Computed values

DFT (r2SCAN) run on underdense amorphous InGaZnO4 of density 5.53 g/cm³, 12 non-hydroxyl O atoms (those within 4 Å of the defect) at interstitial H (charge -1; as a hydroxyl; nearest metals Zn at 2.4 Å, Zn at 2.4 Å, Ga at 2.5 Å, In at 2.9 Å and Ga at 2.9 Å) (remark: not checked against measurements; a learned potential made the glass; metals trap two of the electrons, and in HSE06 such forms are almost never as stable as charge +1; includes a lasting rearrangement of the glass; without the cell's charged background, about 0.2 eV higher per unit of positive charge) finished: average initial-state O 1s BE shift vs. the same atoms in the defect-free cell = -0.05 eV
DFT (r2SCAN) run on a-InGaZnO (In:Ga:Zn = 5:1:6), 10 O atoms (those within 4 Å of the defect) at interstitial H (charge -1; as H on metal; nearest metals Zn at 1.7 Å, Zn at 1.7 Å, Ga at 2.8 Å, Zn at 3.0 Å and In at 3.1 Å) (remark: not checked against measurements; a learned potential made the glass; usually not the lowest form at this charge; without the cell's charged background, about 0.2 eV higher per unit of positive charge) finished: average initial-state O 1s BE shift vs. the same atoms in the defect-free cell = -0.04 eV